Crystal	Space group	Case	Functional	Remark	Result
reaction MoBr4* + SiI3* → MoBr3* + SiBrI3* on the Si-terminated Mo3Si(110) surface	-	-	r²SCAN+rVV10//rev-vdW-DF2	the same calculation in rev-vdW-DF2 missed its lab check	activation barrier from the separately adsorbed reactants 1.00 eV
InGaZnO4	P2/m	vanadium (V, which isn't a vacancy) on Ga's site, with its cations ordered, net spin 0 μB at charge +2 and 1 μB at charge +1	DD-r²SCAN	such values missed their lab check	vertical emission energy if radiative (electron capture at charge +2) 0.95 eV; vertical photoionization energy (electron release from charge +1) 3.43 eV; vertical emission energy if radiative (hole capture at charge +1) 0.66 eV; vertical photoionization energy (hole release from charge +2) 3.13 eV